r2SCAN+rVV10 predicts that K2TiOS2 (P21/c) has a density of 2.26 g/cm³ and a cohesive energy of 4.64 eV/atom.

r²SCAN predicts that monoclinic Ru₂Y₅O₁₂ (C2/m, No. 12) has a shear modulus of 74 GPa and a Young's modulus of 195 GPa.

r²SCAN gives orthorhombic Ga₅Au₃Sc₂ (Cmc2₁, No. 36) a shear modulus of 41 GPa and a Young's modulus of 110 GPa.

r2SCAN+rVV10 gives rhombohedral ordered MgSe₀.₇₅S₀.₂₅ (R3m, No. 160) a volume of 20 Å³ per atom.

r²SCAN gives monoclinic Pb₃Ca₂O₈ (C2/m, No. 12) a volume of 16 Å³ per atom.

r²SCAN predicts that a (0001) slab of trigonal TiPt₂O₆ (P3̄1m, No. 162) has an ionization potential of 6.8 eV.

r2SCAN+rVV10 gives the (11-2) surface of Ba4ZnGaN4 (C2/m) a surface energy of 0.6 J/m².

r²SCAN gives Ni3InGaGe (P-6m2) a shear modulus of 67 GPa and a Young's modulus of 174 GPa.

GGA-PBEsol predicts that tetragonal SnPd₃Mg₆ (P4/mmm, No. 123) has a volume of 19 Å³ per atom.

r²SCAN predicts that rhombohedral Hf₅Sc₂O₁₃ (R3, No. 146) has a formation energy of -3.8 eV per atom.

r²SCAN predicts that monoclinic Al₃ScO₆ (Cm, No. 8) has a calculated band gap of 4.8 eV.

r²SCAN predicts that rhombohedral Sn₃AlSr₂ (R3m, No. 160) has a bulk modulus of 40 GPa.

r2SCAN, from the optical spectrum predicts that trigonal Hf₂MgN₃ (P3̄m1, No. 164) has a plasma energy of the free electrons of 4.65 eV.

Eliashberg theory (on r2SCAN's linear response, with PBEsol's spin-orbit correction) predicts that tetragonal ordered Hf₀.₂Ti₀.₈N (I4/m, No. 87) (spin-orbit: if heavy) has a coherence length without defects in r2SCAN, with any correction for spin-orbit coupling of 35 nm, a spread of the superconducting gap over the Fermi surface in r2SCAN, with any correction for spin-orbit coupling of 39 % and a product of λ and the phonons' mean square energy in r2SCAN, with any correction for spin-orbit coupling of 1233 meV².

r2SCAN+rVV10 predicts that BaAg2P4 (Fddd) has a net magnetic moment of 0.0 μB per atom.

the Boltzmann equation for a metal (r2SCAN, scaled by Ziman's formula, with PBEsol's spin-orbit correction) gives trigonal Cu₂BaNaSb₂ (P3̄m1, No. 164) (spin-orbit: if heavy) a phonon-limited resistivity at 77 K by Ziman's formula in r2SCAN, with any correction for spin-orbit coupling of 4.57 μΩ cm.

HSE gives monoclinic TaBi₂YBa₄O₁₂ (Cm, No. 8) a calculated least direct gap of 2.51 eV.

r2SCAN+rVV10 gives tetragonal PdSc₄ (I4/mmm, No. 139) a formation energy of -0.3 eV per atom.

AMSET without the carriers' screening of phonons (r2SCAN's bands fitted to HSE06's, with spin-orbit coupling) predicts that cubic CoThSb (F4̄3m, No. 216) (temperature: 900, bands: hse06, carriers: holes, doping: 19) has a mobility of holes at 900 K by AMSET of 10 cm²/(V s), a mobility of holes at 900 K by AMSET along the second-best axis of 10 cm²/(V s), a share of polar phonons in the pure crystal's scattering of holes at 900 K of 94 %, a rate at which polar phonons scatter holes in the pure crystal at 900 K of 145.6 per ps, a mobility with 10¹⁹ holes per cm³ at 900 K by AMSET of 10 cm²/(V s) and a conductivity with 10¹⁹ holes per cm³ at 900 K by AMSET of 16 S/cm.

G₀W₀@r2SCAN gives hexagonal NbRbTe₂ (P6₃/mmc, No. 194) an electrons' onset of fast impact ionisation by G0W0 of 2.2 eV, a calculated band gap by G0W0, as the ionisation rates use it of 0.99 eV, a holes' onset of fast impact ionisation by G0W0 of 3.3 eV and a lifetime of electrons 15 eV above the conduction bottom by G0W0 of 0.45 fs.

r2SCANh gives rhombohedral TaTiBaTlO₆ (R3m, No. 160) a calculated band gap of 2.1 eV.

r²SCAN gives orthorhombic SnTi₄PbSr₂O₁₂ (Pmm2, No. 25) a calculated band gap of 2.0 eV.

r²SCAN predicts that rhombohedral Al₅CuNi₃ (R3m, No. 160) (spin-orbit: if heavy) has a phonon-limited resistivity at 300 K along the best direction in r2SCAN, with any correction for spin-orbit coupling of 7.73 μΩ cm, a ratio of the highest to the lowest resistivity by direction in r2SCAN, with any correction for spin-orbit coupling of 1.62, a phonon-limited resistivity at 77 K by Ziman's formula in r2SCAN, with any correction for spin-orbit coupling of 1.08 μΩ cm, a rise of the phonon-limited resistivity with temperature at 300 K in r2SCAN, with any correction for spin-orbit coupling of 0.387 % per K, a Drude lifetime of the electrons at 300 K of 16.2 fs and a plasma energy in r2SCAN of 5.84 eV.

HSE gives chalcopyrite BeSiAs₂ (I4̄2d, No. 122) a formation energy of -0.3 eV per atom.